Simulation summary

The (11-20) surface of Ga2NAs (space group P3m1) (7.3 Å film) was studied in WC, where its electron affinity (EA) equals 4.41 eV.